* amorphous Ga-Zn-O with Ga:Zn = 2:1, O atom (bonded to 2 Ga and 2 Zn; 3.51 Å from the defect) at an O vacancy with one H 3.0 Å away (charge -1; as H on metal; the missing O was bonded to 2 Ga and 2 Zn; the metals nearest to the vacant site are Ga at 1.1 Å, Ga at 1.7 Å, Zn at 2.5 Å, Ga at 3.2 Å and Zn at 3.4 Å): r2SCAN (remark: such values missed their lab check; a learned potential made the glass; metals trap two of the electrons; includes a lasting rearrangement of the glass; the sign means little, as η is near 1) ¹⁷O quadrupolar coupling constant C_Q -2.37 MHz, quadrupolar asymmetry 0.96
* amorphous Ga-Zn-O with Ga:Zn = 1:2, O atom (bonded to 1 Ga and 2 Zn at 1.83 to 1.94 Å), defect-free, quenched sample 7: LAK on r2SCAN geometries (remark: such values missed their lab check; a learned potential made the glass) ¹⁷O quadrupolar coupling constant C_Q 5.27 MHz